Simulation summary

The complex formed by Mg at the Al position and Ge at the Al position (Mg_Al–Ge_Al) in wurtzite AlN (charge +1, spin 1/2, about Cs symmetry, nucleus: N with 4 Al at 1.88 to 1.90 Å, 2.9 Å from the atom with the most spin) was studied in r2SCAN on HSE06 geometries, where its quadrupolar coupling constant C_Q for nitrogen-14 equals 0.40 MHz and its spin density integrated over the atom's Voronoi cell equals 0.064 electrons.